{"compound": "Al3Ga2PdLi3", "space_group": "P-62m", "method": "r2SCAN meta-GGA", "E_form [eV atom⁻¹]": -0.41}
{"compound": "InSc2Te", "space_group": "R-3m", "method": "RPA@r2SCAN", "E_form [eV atom⁻¹]": -0.75}
{"compound": "Bi2SnCd", "space_group": "Pmmn", "method": "GGA-PBEsol", "E_form [eV atom⁻¹]": 0.04}
{"compound": "Y5Ge2O12", "space_group": "C2/m", "method": "MACE-MPA-0 (machine-learned potential)", "E_form [eV atom⁻¹]": -3.07}
{"compound": "Cu2MnMgN", "space_group": "P4/mmm", "method": "vdW-DF-cx", "remark": "doubtful: it includes the strain energy of another functional's geometry", "E_form [eV atom⁻¹]": -0.02}
{"compound": "Sn2AsP", "space_group": "Amm2", "method": "PET-MAD-S 1.6 (machine-learned potential)", "E_form [eV atom⁻¹]": -0.03}
{"compound": "In3Cd7O2", "space_group": "Cmmm", "method": "GGA-PBEsol", "E_form [eV atom⁻¹]": -0.18}
{"compound": "InHfLu", "space_group": "P4/nmm", "method": "MACE-MPA-0 (machine-learned potential)", "E_form [eV atom⁻¹]": -0.24}
{"compound": "Y3HfN4", "space_group": "Cmmm", "method": "PET-OMAD-S (machine-learned potential)", "E_form [eV atom⁻¹]": -1.94}
{"compound": "ZrMo4STe9", "space_group": "Cm", "method": "DFT-LDA", "remark": "doubtful: it includes the strain energy of another functional's geometry", "E_form [eV atom⁻¹]": -0.36}
{"compound": "Pb3Hg2SSe4", "space_group": "R3m", "method": "HSE06 hybrid DFT", "E_form [eV atom⁻¹]": -0.34}
{"compound": "Mn5Ta4Ti", "space_group": "P4/mmm", "method": "GGA-PBEsol", "E_form [eV atom⁻¹]": -0.29}
{"compound": "SnBr2O3S2", "space_group": "P3121", "method": "rev-vdW-DF2", "E_form [eV atom⁻¹]": -0.82}
{"compound": "CdK2Rb2P2", "space_group": "R-3m", "method": "r2SCAN meta-GGA", "E_form [eV atom⁻¹]": -0.45}
{"compound": "Co9InSn2", "space_group": "P-3m1", "method": "HSE06 hybrid DFT", "remark": "doubtful", "E_form [eV atom⁻¹]": -0.11}
{"compound": "V2Se5", "space_group": "Pmmn", "method": "DFT-LDA", "remark": "doubtful: it includes the strain energy of another functional's geometry", "E_form [eV atom⁻¹]": -0.25}